Computed values

Task: estimate the HSE12 result for Sr2PdCu [R3m] (remark: without LO-TO splitting).
Answer: highest zone-center phonon 184 cm⁻¹

Q: What does PET-OMAD-S (machine-learned potential) give for ScY2AlN4 [P2/m] (remark: without LO-TO splitting)?
A: The highest zone-center phonon is 646 cm⁻¹.

Task: estimate the PET-OMat-S (machine-learned potential) result for BeZnPb2P2As2 [P1] (remark: without LO-TO splitting).
Answer: highest zone-center phonon 537 cm⁻¹

Task: estimate the DFT (r2SCAN) result for TiNb2Ru [F-43m] (at a pressure of 9 GPa) (remark: without LO-TO splitting).
Answer: highest zone-center phonon 280 cm⁻¹

Q: What does PET-OMAD-S (machine-learned potential) give for Ge13C [I-4m2] (+2% biaxial (001) strain at constant perpendicular cell length) (remark: without LO-TO splitting)?
A: The highest zone-center phonon is 445 cm⁻¹.

Task: estimate the PET-OMat-S (machine-learned potential) result for MgCdGe2As4 [I-4] (remark: without LO-TO splitting).
Answer: highest zone-center phonon 278 cm⁻¹

Q: What does DFT (PBEsol) give for ordered MgS0.5Te0.5 [I-42d] (at a pressure of 1 GPa) (remark: without LO-TO splitting)?
A: The highest zone-center phonon is 346 cm⁻¹.

Task: estimate the DFT (r2SCAN) result for LuInB2O6 [R-3] (remark: without LO-TO splitting).
Answer: highest zone-center phonon 1241 cm⁻¹

Task: estimate the rVV10 result for TiVS2Te2 [P-6m2] (remark: without LO-TO splitting).
Answer: highest zone-center phonon 344 cm⁻¹

Task: estimate the MACE-MPA-0 (machine-learned potential) result for ordered Cs0.5RbNa1.5Sb [R-3m] (remark: without LO-TO splitting).
Answer: highest zone-center phonon 255 cm⁻¹

Task: estimate the hybrid DFT (HSE06) result for LaReSi2 [Cmcm] (remark: without LO-TO splitting).
Answer: highest zone-center phonon 425 cm⁻¹

Task: estimate the DFT (r2SCAN) result for Ba2AgCuTe2F2 [P-4m2] (at a pressure of 4 GPa) (remark: without LO-TO splitting).
Answer: highest zone-center phonon 264 cm⁻¹